Calculated properties

CuAu-I Ga$_{0.5}$Al$_{0.5}$As, rhenium-for-aluminum substitution, atomically ordered alloy
functional: DD-RSH-CAM
remark: spin-orbit coupling matters here, and is left out; less sure for a partly filled d or f shell; a charge may not be stable
(2+/+) thermodynamic transition level above the valence band edge: 0.11 eV
(2+/+) thermodynamic transition level below the conduction band edge: 1.90 eV

cubic ordered AlSb$_{0.75}$As$_{0.25}$ [P$\bar{4}$3m], hydrogen-for-arsenic substitution, atomically ordered alloy
functional: r2SCAN+rVV10 with HSE06 band edges
remark: spin-orbit coupling matters here, and is left out; a charge may not be stable
(0/−) thermodynamic transition level above the valence band edge: 1.08 eV
(0/−) thermodynamic transition level below the conduction band edge: 0.35 eV
(−/2−) thermodynamic transition level above the valence band edge: 1.19 eV
(−/2−) thermodynamic transition level below the conduction band edge: 0.24 eV

an extra Ca atom in amorphous Si2N2O, mean over cells' lowest sites
functional: DD-PBE0 on r2SCAN geometries
remark: not checked against measurements; a learned potential made the glass; the guest binds to a flaw of the glass in some cells; a charge between them is left out, as it didn't stay on the guest
(2+/0) thermodynamic transition level above the valence band edge: 2.74 eV

cristobalite-like GeSe$_{2}$ [I$\bar{4}$2d], interstitial tungsten atom
functional: r2SCAN+rVV10 with HSE06 band edges
remark: a lower state may be missing; spin-orbit coupling matters here, and is left out; less sure for a partly filled d or f shell; an unsure finite-size correction
(3+/2+) thermodynamic transition level above the valence band edge: 0.37 eV
(3+/2+) thermodynamic transition level below the conduction band edge: 2.01 eV

rhombohedral LaAlO3 [R-3c], Sc on Al's site, in its lowest form at each charge
functional: DD-r2SCAN
remark: not checked against measurements
(+/0) thermodynamic transition level above the valence band edge: 0.52 eV

B3 AlP, barium-for-aluminum substitution
functional: DD-RSH-CAM
remark: not converged with the cell's size; a charge may not be stable; this method missed its lab check
(3+/+) thermodynamic transition level above the valence band edge: 0.12 eV
(3+/+) thermodynamic transition level below the conduction band edge: 2.37 eV

ferroelectric LiTaO$_{3}$ [R3c], gadolinium-for-tantalum substitution
functional: HSE06
remark: a charge may not be stable; the host's gap is unsure; 4f levels left out
(4+/3+) thermodynamic transition level above the valence band edge: 0.24 eV
(4+/3+) thermodynamic transition level below the conduction band edge: 5.19 eV

B1 PbS, platinum-for-lead substitution
functional: HSE06
remark: spin-orbit coupling matters here, and is left out; less sure for a partly filled d or f shell; a charge may not be stable; this method missed its lab check
(2+/0) thermodynamic transition level above the valence band edge: 0.05 eV
(2+/0) thermodynamic transition level below the conduction band edge: 0.75 eV

B4 ZnO, silver-for-zinc substitution next to an oxygen-site vacancy, total magnetic moment 1 μB for q = +2 and 0 μB for q = +1
functional: HISS
remark: this method missed its lab check
(2+/+) thermodynamic transition level above the valence band edge: 0.59 eV
(2+/+) thermodynamic transition level below the conduction band edge: 2.87 eV

cubic ordered AlSb$_{0.125}$As$_{0.875}$ [F$\bar{4}$3m], sodium-for-aluminum substitution, ordered-alloy host, Wyckoff position 16e, coordinated by 4 As atoms (mean bond length 2.48 Å)
functional: HSE06
(−/2−) thermodynamic transition level above the valence band edge: 0.68 eV
(−/2−) thermodynamic transition level below the conduction band edge: 0.98 eV

interstitially incorporated Co in amorphous In$_{2}$O$_{3}$, cell average, taking the minimum-energy configuration from each cell
functional: PBEsol on r2SCAN geometries
remark: not checked against measurements; a learned potential made the glass; charge or spin leaves the guest in some cells; an electronic state is unsure; a charge between them is left out, as it didn't stay on the guest; inside a band
(3+/−) thermodynamic transition level above the valence band edge: 1.08 eV

rutile GeO$_{2}$, technetium-for-germanium substitution, total magnetic moment 2 μB for q = +1 and 3 μB for q = 0
functional: r²SCAN
remark: this method missed its lab check
(+/0) thermodynamic transition level above the valence band edge: 0.74 eV
(+/0) thermodynamic transition level below the conduction band edge: 1.76 eV

orthorhombic PbZrO$_{3}$, bromine-for-oxygen substitution, site 4f (2 Zr neighbours, ⟨d⟩ = 2.05 Å)
functional: HSE06
remark: a lower state may be missing; the host's gap is unsure; this method missed its lab check
(+/−) thermodynamic transition level above the valence band edge: 3.60 eV
(+/−) thermodynamic transition level below the conduction band edge: 0.32 eV

rutile MgF$_{2}$, niobium-for-magnesium substitution
functional: HSE06
remark: less sure for a partly filled d or f shell; the host's gap may be too narrow
(3+/2+) thermodynamic transition level above the valence band edge: 2.04 eV
(3+/2+) thermodynamic transition level below the conduction band edge: 7.42 eV
(2+/+) thermodynamic transition level above the valence band edge: 4.15 eV
(2+/+) thermodynamic transition level below the conduction band edge: 5.32 eV
(+/0) thermodynamic transition level above the valence band edge: 6.56 eV
(+/0) thermodynamic transition level below the conduction band edge: 2.90 eV

4H-SiC [P6$_{3}$mc], scandium-for-silicon substitution next to a vanadium-for-silicon substitution, lowest-energy structure taken separately for each charge
functional: r²SCAN
remark: its two charges lie on unlike sites or axes; not checked against measurements
(0/−) thermodynamic transition level above the valence band edge: 1.51 eV
pressure derivative of the (0/-1) level position above the valence-band maximum: 12 meV/GPa
pressure coefficient of E$_{C}$ − ε(0/-1): -10 meV/GPa

orthorhombic GeSe, nitrogen-for-selenium substitution
functional: HSE06
remark: not converged with the cell's size; a charge may not be stable; not checked against measurements
(+/0) thermodynamic transition level above the valence band edge: 0.12 eV
(0/−) thermodynamic transition level above the valence band edge: 0.19 eV